Calculated properties

Crystal, Symmetry, System, Functional, Remark, Result
L21 Au₂InZr, -, "Au_Zr⁰, 32-atom cell", r2SCAN, -, mean outward relaxation of the nearest neighbours around the defect 0.041 Å; largest host-atom relaxation distance 0.075 Å
copper germanide (Cu₃Ge), Pm3̄m, -, r2SCAN, -, volume per atom 12.4 Å3/atom
Sc10BC, C2/m, -, SOGGA, doubtful: it includes the strain energy of another functional's geometry, formation enthalpy -0.07 eV atom⁻¹
C₃NTi₂Zr₂(112̄0) surface, R3̄m, 6.3 Å film, LDA, doubtful: it includes the strain energy of another functional's geometry, surface energy 3.34 J/m2
BaTiP2S8, P-3, -, HISS, -, calculated maximum gap around the Fermi energy 1.920 eV; calculated energy separation between the highest filled and lowest empty states 1.920 eV
CsCl-type CoFe, -, "Li_Fe, 1 in 16", SevenNet-l3i5 (machine-learned potential), -, substitution energy E_sub 0.24 eV
GeLa₆S₂Te₃(010) surface, C2/m, 19.3 Å film, r2SCAN+D3(BJ)-ATM+SOC, doubtful: it includes the strain energy of another functional's geometry, surface energy 0.95 J/m2
BaRh₂Zn₂, I4/mmm, -, HSE06, -, calculated band gap 0.00 eV
La2Ni4GeSb3, P-4m2, "Si substituting for Sb (4-fold site), 1 in 12", r2SCAN+rVV10, -, substitution energy E_sub -0.32 eV
La5AlSe8, I-4, -, HSE06, doubtful, calculated maximum gap around the Fermi energy 0.875 eV
InAl4P5, I-4m2, -, DD-RSH-CAM, -, calculated maximum gap around the Fermi energy 2.330 eV; calculated energy separation between the highest filled and lowest empty states 2.330 eV
PdPtSc₂(110) surface, Fm3̄m, 6.9 Å film, r2SCAN+SOC, doubtful: it includes the strain energy of another functional's geometry, surface energy 1.32 J/m2
In₂NTi₂, R3̄m, "In_Ti⁰, 35-atom cell, from the pure elements", r2SCAN, -, E_form 3.34 eV
fcc ruthenium(110) surface, -, 8.0 Å film, PBEsol, -, DOS near E_F (about ±0.2 eV) 1.201 states/eV per atom
gadolinium trihydride (GdH₃), P3̄c1, "Liᵢ⁰, 24-atom cell", PBEsol+SOC, -, DOS near E_F (about ±0.4 eV) 0.417 states/eV per atom; total magnetic moment per cell 41.53 μ_B; largest local spin magnetic moment μ_spin 6.732 μ_B; max. abs. orbital moment on a single atom 0.038 μ_B
scandium vanadate (ScVO₄), P2/c, "(010) slab, 10.4 Å film", PBEsol, -, ionisation energy 7.62 eV
ferroelectric RbH2PO4, Fdd2, "F substituting for O (next to 1 H and 1 P), 1 in 16", r2SCAN, -, unit-cell edge length a 11.04 Å; lattice parameter b 11.10 Å; unit-cell edge length c 7.442 Å; mean distance between the dopant and its 2 nearest neighbours 1.753 Å; ΔV_atom/V_atom 7.110 %
Hf₂NbO₈Ti, Cmmm, "V_O⁰ (next to 2 Hf and 1 Ti), 24-atom cell", HSE06, -, calculated maximum gap around the Fermi energy 2.190 eV; calculated energy separation between the highest filled and lowest empty states 0.969 eV; total magnetic moment per cell 2 μ_B; largest local spin magnetic moment μ_spin 0.787 μ_B
WV3SeTe7, Cm, "neutral O interstitial, 36-atom cell, from the pure elements", r2SCAN, doubtful: it includes the strain energy of another functional's geometry, E_form -1.39 eV
Ag₂GaSr₂(100) surface, C2/c, 5.0 Å film, HISS, doubtful: it includes the strain energy of another functional's geometry, surface energy 0.55 J/m2
Sb₅Se₈, F4̄3m, -, MACE-MPA-0 (machine-learned potential), -, formation enthalpy -0.23 eV atom⁻¹
Fe₄Hf₅Ta(110) surface, P4/mmm, 8.8 Å film, SOGGA, -, DOS near E_F (about ±0.2 eV) 0.986 states/eV per atom
GeHgSr₂, Fm3̄m, -, HSEsol+SOC, -, calculated band gap 0.00 eV
cobalt digermanide (CoGe₂), Fm3̄m, -, SOGGA11, -, DOS near E_F (about ±0.4 eV) 0.566 states/eV per atom
glaserite-type LuO₈P₂Rb₃, -, "V_P⁰, 42-atom cell", r2SCAN, doubtful: the result may have an error that comes from the set-up or the analysis, mean outward relaxation of the nearest neighbours around the defect -0.535 Å
Ga3Al2P5, Imm2, "(100) surface, 3.9 Å film", HISS, -, calculated direct band gap 3.093 eV
F₈SrY₂(001) surface, C2, 15.4 Å film, TM, doubtful: it includes the strain energy of another functional's geometry, surface energy 0.75 J/m2
Pb₄SSnTe₄(010) surface, Cm, 9.1 Å film, vdW-DF3-opt2, -, conduction band minimum below the vacuum level 4.09 eV
BaPdSr₃, Cmc2₁, -, PBEsol, -, isotropic shear modulus μ (Hill approximation) 8.73 GPa; Young's modulus (Voigt–Reuss–Hill average) 21.89 GPa; Poisson's ratio (Voigt–Reuss–Hill average) 0.254; polycrystalline longitudinal sound velocity 2.669 km/s; v_t (polycrystal) 1.532 km/s; θ_D^el 142.2 K
Y2Pd5Si2, P4/mmm, -, r2SCAN+SOC, -, DOS near E_F (about ±0.4 eV) 0.331 states/eV per atom
IrSrZn₂(101̄0) surface, R3̄m, 9.9 Å film, r2SCAN, -, DOS near E_F (about ±0.2 eV) 0.405 states/eV per atom
C₃N₄Zr₈, C2/m, -, r2SCAN, -, unit-cell edge length a 9.270 Å; lattice parameter b 9.289 Å; unit-cell edge length c 6.560 Å